Within r2SCAN+SOC, Ga3Al2Bi5 (space group I-4m2) is found to have a calculated band-gap energy of 0.0 eV.